Calculated properties

crystal, space group, system, method, result
tetragonal ordered Mg0.5Zn0.5O, No. 141, -2.25% (001) biaxial strain, r2SCAN meta-GGA, total energy per atom referenced to zero strain 9.647 meV atom⁻¹; average in-plane stress (tensile positive) -7.517 GPa
LiBiOSe, P4/nmm, -0.75% biaxial strain in the (001) plane, r²SCAN+D3(BJ), total energy per atom referenced to zero strain 1.051 meV atom⁻¹; average in-plane stress (tensile positive) -1.274 GPa
rock-salt aluminium nitride, -, +1% (001) biaxial strain, r2SCAN meta-GGA, total energy per atom referenced to zero strain 2.436 meV atom⁻¹; average in-plane stress (tensile positive) 4.882 GPa
trigonal ScGaAlN3, No. 156, uniaxial strain ε = +0.5% along [1-100], DFT (PBEsol), "total energy per atom referenced to zero strain 0.261 meV atom⁻¹; σ (uniaxial, tension positive) 1.855 GPa"